Crystal	Symmetry	Case	Method	Surface energy [J/m2]
ScCuP$_2$	P4/nmm	(100) facet, film thickness 7.2 Å	DFT (PBE)	1.30